Calculated properties

- Sr2Au3Ga in Pmm2, neutral Au vacancy (next to 1 Au and 2 Ga), 24-atom cell, from the pure elements: LDA (remark: doubtful: it includes the strain energy of another functional's geometry) formation enthalpy 1.52 eV
- Ta2BSe2 in R-3m, two-dimensional (2D) nanosheet, 2 layers: rev-vdW-DF2 electronic DOS in a window of about ±0.2 eV centered on the Fermi energy 0.343 states/eV per atom